Calculated properties

formula & symmetry & theory & calculated Eg (direct) [eV] & max. atomic spin moment ms [μB] \\
\hline
SrCr2O5 & P21/m & HSEsol & 2.257 & 1.656 \\